Task: estimate the r²SCAN+rVV10 result for non-polar orthorhombic (Pbcn) HfO2 with Ba on 3.12% of the cation sites and compensating vacancies on 1.56% of the O sites (stress-free, one quasi-random Hf31BaO63 cell) (remark: not checked against measurements).
Answer: shortest pseudocubic lattice parameter 4.927 Å, second-longest pseudocubic lattice parameter 5.216 Å and maximum pseudocubic lattice parameter 5.693 Å

Task: estimate the ωB97X-D3(BJ) result for the gas-phase conversion of InCl3 to In(SiH3)Cl2 via silylation by SiH4 with release of HCl.
Answer: ΔS_rxn at 298 K and 1 bar 20.6 J/(mol K) and reaction zero-point energy change ΔE_ZPE -2.6 kJ mol⁻¹

Q: What does GGA-PBEsol give for substitutional Al on the Ir site at the 1/2⟨110⟩ 60° dislocation in cubic Ir (space group Fm-3m) (b = 1/2⟨110⟩, ξ ∥ ⟨110⟩, (111) glide plane, defect repeated periodically every 8.1 Å along the line)?
A: The distance between Al and its closest neighboring atom in the bulk is 2.68 Å and the Löwdin charge of Al in the bulk is -0.53 e.

Task: estimate the HSE result for a Re_Zr center in m-ZrO2 (total magnetization (μB): 2 for q = -1, 1 for q = -2, metastable minimum for q = -1) (remark: one charge is never the lowest (negative U); the spin is unsure).
Answer: configuration-coordinate difference ΔQ between the q = -1 and q = -2 equilibrium geometries 3.30 amu^½ Å and largest single-atom relaxation between charge states -1 and -2 0.26 Å